Computed values

At the r2SCAN level, CaGe4O9 [C2] (evaluated at temperature T = 600 K) shows a lattice thermal conductivity along the a axis within a single 100 nm grain of 2.1 W/(m·K), a b-axis lattice thermal conductivity of a single 100 nm grain of 1.6 W/(m·K) and a c-axis κph within one 100 nm crystallite of 3.7 W/(m·K).
According to r2SCAN, PdSeO4 [C2/c] (evaluated at temperature T = 300 K) has a lattice thermal conductivity along the a axis within a single 100 nm grain of 4.8 W/(m·K), a b-axis lattice thermal conductivity of a single 100 nm grain of 1.5 W/(m·K) and a c-axis κph within one 100 nm crystallite of 4.7 W/(m·K).
At the r2SCAN level, ZnP [P-1] (evaluated at temperature T = 600 K) shows a lattice thermal conductivity along the a axis within a single 100 nm grain of 2.2 W/(m·K), a b-axis lattice thermal conductivity of a single 100 nm grain of 2.6 W/(m·K) and a c-axis κph within one 100 nm crystallite of 1.2 W/(m·K).
According to r2SCAN, NaLiNb2O4 [P-3m1] (at 600 K) has a lattice thermal conductivity along the a axis within a single 100 nm grain of 10 W/(m·K), a b-axis lattice thermal conductivity of a single 100 nm grain of 10 W/(m·K) and a c-axis κph within one 100 nm crystallite of 1.9 W/(m·K).
According to r2SCAN+rVV10, YAsTe [Pnma] (evaluated at temperature T = 600 K) has a lattice thermal conductivity along the a axis within a single 100 nm grain of 2.1 W/(m·K), a b-axis lattice thermal conductivity of a single 100 nm grain of 2.9 W/(m·K) and a c-axis κph within one 100 nm crystallite of 1.7 W/(m·K).
According to r2SCAN+rVV10, Ba4Bi2O [I4mm] (at 300 K) has a lattice thermal conductivity along the a axis within a single 100 nm grain of 1.3 W/(m·K), a b-axis lattice thermal conductivity of a single 100 nm grain of 1.3 W/(m·K) and a c-axis κph within one 100 nm crystallite of 0.54 W/(m·K).
According to r2SCAN+U, rutile MnF2 (evaluated at temperature T = 300 K) has a lattice thermal conductivity along the a axis within a single 100 nm grain of 5.0 W/(m·K), a b-axis lattice thermal conductivity of a single 100 nm grain of 5.0 W/(m·K) and a c-axis κph within one 100 nm crystallite of 7.5 W/(m·K).
At the r2SCAN+rVV10 level, Ba2CuAsO [P21/m] (at 300 K) shows a lattice thermal conductivity along the a axis within a single 100 nm grain of 1.3 W/(m·K), a b-axis lattice thermal conductivity of a single 100 nm grain of 2.2 W/(m·K) and a c-axis κph within one 100 nm crystallite of 1.4 W/(m·K).
According to r2SCAN+rVV10, In4GeSb2Te [I-42m] (at 300 K) has a lattice thermal conductivity along the a axis within a single 100 nm grain of 3.0 W/(m·K), a b-axis lattice thermal conductivity of a single 100 nm grain of 3.0 W/(m·K) and a c-axis κph within one 100 nm crystallite of 2.6 W/(m·K).
According to r2SCAN+rVV10, GeAs [R3m] (evaluated at temperature T = 600 K) has a lattice thermal conductivity along the a axis within a single 100 nm grain of 11 W/(m·K), a b-axis lattice thermal conductivity of a single 100 nm grain of 11 W/(m·K) and a c-axis κph within one 100 nm crystallite of 0.64 W/(m·K).
At the r2SCAN+U level, ZnNiAl4O8 [R3m] (evaluated at temperature T = 600 K) shows a lattice thermal conductivity along the a axis within a single 100 nm grain of 3.4 W/(m·K), a b-axis lattice thermal conductivity of a single 100 nm grain of 3.4 W/(m·K) and a c-axis κph within one 100 nm crystallite of 2.8 W/(m·K).
At the r2SCAN level, M′-type NdTaO4 (evaluated at temperature T = 300 K) shows a lattice thermal conductivity along the a axis within a single 100 nm grain of 4.9 W/(m·K), a b-axis lattice thermal conductivity of a single 100 nm grain of 3.9 W/(m·K) and a c-axis κph within one 100 nm crystallite of 5.3 W/(m·K).
At the r2SCAN+rVV10 level, BaZnCl4 [Pbcn] (evaluated at temperature T = 300 K) shows a lattice thermal conductivity along the a axis within a single 100 nm grain of 0.79 W/(m·K), a b-axis lattice thermal conductivity of a single 100 nm grain of 0.53 W/(m·K) and a c-axis κph within one 100 nm crystallite of 0.49 W/(m·K).
At the r2SCAN level, ZnAl2SeS3 [P1] (at 300 K) shows a lattice thermal conductivity along the a axis within a single 100 nm grain of 4.5 W/(m·K), a b-axis lattice thermal conductivity of a single 100 nm grain of 4.6 W/(m·K) and a c-axis κph within one 100 nm crystallite of 5.2 W/(m·K).
At the r2SCAN+rVV10 level, Zn2AuGaTe4 [I-42m] (evaluated at temperature T = 300 K) shows a lattice thermal conductivity along the a axis within a single 100 nm grain of 1.1 W/(m·K), a b-axis lattice thermal conductivity of a single 100 nm grain of 1.1 W/(m·K) and a c-axis κph within one 100 nm crystallite of 0.84 W/(m·K).
At the r2SCAN+U level, NaSrFeF6 [P212121] (evaluated at temperature T = 300 K) shows a lattice thermal conductivity along the a axis within a single 100 nm grain of 0.86 W/(m·K), a b-axis lattice thermal conductivity of a single 100 nm grain of 0.77 W/(m·K) and a c-axis κph within one 100 nm crystallite of 0.79 W/(m·K).
According to r2SCAN+U, YCrSeO6 [P-31c] (evaluated at temperature T = 300 K) has a lattice thermal conductivity along the a axis within a single 100 nm grain of 9.2 W/(m·K), a b-axis lattice thermal conductivity of a single 100 nm grain of 9.2 W/(m·K) and a c-axis κph within one 100 nm crystallite of 6.7 W/(m·K).
At the r2SCAN level, BaVTeO6 [P-31c] (evaluated at temperature T = 300 K) shows a lattice thermal conductivity along the a axis within a single 100 nm grain of 3.6 W/(m·K), a b-axis lattice thermal conductivity of a single 100 nm grain of 3.6 W/(m·K) and a c-axis κph within one 100 nm crystallite of 1.8 W/(m·K).
At the r2SCAN level, MgGa2SiAs4 [I-42m] (at 300 K) shows a lattice thermal conductivity along the a axis within a single 100 nm grain of 8.3 W/(m·K), a b-axis lattice thermal conductivity of a single 100 nm grain of 8.3 W/(m·K) and a c-axis κph within one 100 nm crystallite of 7.2 W/(m·K).
At the r2SCAN+rVV10 level, SrCaY4S8 [R3m] (evaluated at temperature T = 300 K) shows a lattice thermal conductivity along the a axis within a single 100 nm grain of 2.4 W/(m·K), a b-axis lattice thermal conductivity of a single 100 nm grain of 2.4 W/(m·K) and a c-axis κph within one 100 nm crystallite of 2.5 W/(m·K).
At the r2SCAN level, calcite-type ScBO3 (evaluated at temperature T = 600 K) shows a lattice thermal conductivity along the a axis within a single 100 nm grain of 7.2 W/(m·K), a b-axis lattice thermal conductivity of a single 100 nm grain of 7.2 W/(m·K) and a c-axis κph within one 100 nm crystallite of 6.3 W/(m·K).
At the r2SCAN+U level, LiNbO3-type FeScO3 (evaluated at temperature T = 300 K) shows a lattice thermal conductivity along the a axis within a single 100 nm grain of 7.7 W/(m·K), a b-axis lattice thermal conductivity of a single 100 nm grain of 7.7 W/(m·K) and a c-axis κph within one 100 nm crystallite of 7.4 W/(m·K).
At the r2SCAN+U level, Mg7NiO8 [P4/mmm] (evaluated at temperature T = 300 K) shows a lattice thermal conductivity along the a axis within a single 100 nm grain of 16 W/(m·K), a b-axis lattice thermal conductivity of a single 100 nm grain of 16 W/(m·K) and a c-axis κph within one 100 nm crystallite of 14 W/(m·K).
At the r2SCAN level, Cu2CdSnSe2S2 [C2] (evaluated at temperature T = 300 K) shows a lattice thermal conductivity along the a axis within a single 100 nm grain of 1.7 W/(m·K), a b-axis lattice thermal conductivity of a single 100 nm grain of 2.0 W/(m·K) and a c-axis κph within one 100 nm crystallite of 2.1 W/(m·K).